Simulation summary

The (111) facet of Cu2Mn3Se4 (P-43m, #215) was studied in r²SCAN (remark: may be polar), where its surface energy per unit area equals 0.61 J m-2. The (11-20) surface of Rb4MnCl6 (R-3c) was studied in r²SCAN+U+rVV10, where its surface energy per unit area equals 0.25 J m-2.